Simulation summary

formula & space group & case & method & remark & theoretical smallest direct gap [eV] & measured \\
\hline
Mg3Cd2ZnSe6 & P3m1 & lattice fixed to that of Mg3Cd2ZnS6 & M06-SX & - & 2.669 & - \\
B2 magnesium oxide & - & 16 GPa & TPSS & - & 4.490 & MgO (Fm-3m) at ambient pressure: band gap = 7.8 eV (direct) \\
MgSc2SiSe6 & R-3 & - & GW (G0W0@r2SCAN) & - & 1.697 & - \\
Ga3AlSbAs3 & P3m1 & - & HSE06 & - & 0.312 & - \\
C18H10Cl2 & P-1 & 3 GPa & HSE06+D3 & - & 1.599 & - \\
Cd4Zn4Se7Te & Pmm2 & - & GW (G0W0@HSE06) & - & 1.787 & - \\
C38H22 & P2_1/c & 0.5 GPa & DD-r2SCANH & - & 2.409 & - \\
Cd4Te3Se & P-43m & (001) biaxial strain, ε = +0.8% & BLYP & - & 0.435 & - \\
KRbLa2O4 & P-6m2 & - & GW (G0W0@r2SCAN) & - & 5.157 & - \\
tribromoborane (BBr3) & P6_3/m & 8 GPa & LDA & - & 2.567 & - \\
tin dioxide (SnO2) & Fd-3m & uniaxially strained by -3.6% along [110] & PBEsol+D3(BJ) & - & 2.005 & unstrained SnO2 (rutile, P42/mnm): band gap = 3.7 eV \\
Hg2CdSn2S5 & R3m & lattice fixed to that of Pb2CdSn2S5 & HSE06 & doubtful: the cells may differ in a second way, such as a distortion that only some of them made, so their differences needn't come from the stated change & 0.694 & - \\
SrTiAs2O8 & C2/c & - & HSE06 & - & 4.380 & - \\
Al2Si2O7 & P2_1/m & - & EV93 & - & 5.177 & - \\
Ag2In2Te3Se & Pc & - & r2SCAN0 & - & 1.996 & - \\
Sr2AlNbO6 & C2/m & - & HSE06 & - & 4.586 & - \\